Crystal & Theory & Remark & Relative stability of substitutional Sc (energy above the lowest-energy Sc state there) [eV] & Energy of the Sc_Ru–v_Ru pair above the most favourable Sc configuration there [eV] \\
\hline
Sc diffusion along the symmetric tilt grain boundary of hcp Ru with boundary plane (10-11) and tilt axis [1-210] & DFT-PBEsol & the same calculation in r2SCAN missed its lab check & 0.00 & 1.72 \\